triclinic C15H10O2 (No. 2), P = 3 GPa by non-SCC DFTB+LJ (tight binding) (remark: doubtful) -> hole mass (harmonic mean over directions) 6.820 m_e
trigonal Ga2In4SSe5 (No. 156), +2.4% axial strain in the [1-100] direction by r2SCAN+D3(BJ) -> hole mass (harmonic mean over directions) 0.233 m_e, energy relative to the unstrained cell 3.293 meV/atom, uniaxial stress, positive in tension 1.643 GPa
tetragonal lanthanum arsenate (No. 141) by r2SCAN (remark: doubtful) -> hole mass (harmonic mean over directions) 1.828 m_e
orthorhombic Cu3InS4Sr (No. 40) by AM05 -> hole mass (harmonic mean over directions) 0.759 m_e
orthorhombic Ca2O4Pt (No. 65), P = 3 GPa by r2SCAN (remark: doubtful) -> hole mass (harmonic mean over directions) 1.711 m_e
trigonal GaN2Sc (No. 156), P = 3 GPa by mBJ (remark: doubtful) -> hole mass (harmonic mean over directions) 2.518 m_e
tetragonal OSeZn2 (No. 115) by PBEsol+U -> hole mass (harmonic mean over directions) 0.569 m_e, shear modulus (Hill average) 36.80 GPa, Young's modulus (Hill average) 98.00 GPa, elastic constant C11 167.2 GPa, elastic constant C12 72.02 GPa
orthorhombic CdHg2S5Zn2 (No. 20), same cell size and shape as MgHg2Zn2S5 by r2SCAN -> hole mass (harmonic mean over directions) 0.303 m_e
triclinic HfMo2O10Sn (No. 2) by r2SCAN+D3(BJ) (remark: doubtful) -> hole mass (harmonic mean over directions) 2.773 m_e
monoclinic CCl3F3Si (No. 12) by r2SCAN+D3(BJ) (remark: doubtful) -> hole mass (harmonic mean over directions) 2.680 m_e
triclinic C32H34N2O2Se2 (No. 2) by r2SCAN+D3(BJ) -> hole mass (harmonic mean over directions) 4.258 m_e
orthorhombic Ca2MnO3 (No. 71) by r2SCAN (remark: doubtful) -> hole mass (harmonic mean over directions) 5.943 m_e
tetragonal Li5PSe (No. 123) by HSE06 (remark: doubtful) -> hole mass (harmonic mean over directions) 0.442 m_e
rhombohedral HfPbS3 (No. 161), (0001) plane strained biaxially by -0.8% by LDA -> hole mass (harmonic mean over directions) 0.587 m_e
tetragonal Fr2H4Ni (No. 139) by r2SCAN+rVV10 (remark: doubtful) -> hole mass (harmonic mean over directions) 6.809 m_e
tetragonal digallium pentatelluride (No. 87), [001]–[100] shear strain: +2.25% by r2SCAN (remark: doubtful) -> hole mass (harmonic mean over directions) 0.471 m_e
tetragonal FNa3O4Se (No. 140) by WC (remark: doubtful) -> hole mass (harmonic mean over directions) 2.361 m_e
orthorhombic Hg2Pb2S3Te (No. 38) by AM05 -> hole mass (harmonic mean over directions) 0.513 m_e
rhombohedral AlGa4N6P (No. 146) by r2SCAN+rVV10 -> hole mass (harmonic mean over directions) 1.225 m_e
BaMoO4 (I41/a), at 16 GPa by r2SCAN (remark: doubtful) -> hole mass (harmonic mean over directions) 2.656 m_e
orthorhombic Cd2SSe2Zn (No. 36) by vdW-DF-cx -> hole mass (harmonic mean over directions) 0.263 m_e
cubic Cs6NbSe8Ta (No. 215) by r2SCAN -> hole mass (harmonic mean over directions) 1.685 m_e, median energy of the optical transitions 5.846 eV
tetragonal BiCsO4Rb2 (No. 121) by PBEsol (remark: doubtful) -> hole mass (harmonic mean over directions) 3.732 m_e
C2HgN2Se2 (C2/m), on the lattice of C2HgN2S2 by r2SCAN+D3(BJ) -> hole mass (harmonic mean over directions) 0.808 m_e